MnGe7As8Te20 (space group P1) was studied in r2SCAN+rVV10, where its theoretical Eg equals 0.4 eV. Within r²SCAN, InZr7N8 (space group Fm-3m) is found to have a theoretical Eg of 0.0 eV.